formula  symmetry  case  method  result  measured
Co2Cr3O12  #177  nonmagnetic calculation  r2SCAN+U  density 3.29 g/cm³  -
Ta2ZnAl3  #166  -  DFT (r2SCAN)  density 9.27 g/cm³; cohesive energy 5.01 eV/atom; states at Fermi level 0.258 per eV per atom  -
PbBiO2Cl  #63  -  r2SCAN+rVV10  density 8.34 g/cm³; energy above competing phases -73 meV/atom; cohesive energy 4.03 eV/atom  density = 8.16 g/cm³ (perite)
SrV2O6  #12  -  DFT (r2SCAN)  density 3.41 g/cm³; energy above competing phases 30 meV/atom; cohesive energy 5.92 eV/atom  -